Computed values

iridium(III) selenide (Ir$_{2}$Se$_{3}$) [Pbcn], (010) surface plane, film thickness 12.6 Å; PBE; electron affinity (EA): 5.00 eV
TiGeO$_{4}$(001) [I4$_{1}$/a], film thickness 10.2 Å; PBEsol; electron affinity (EA): 4.67 eV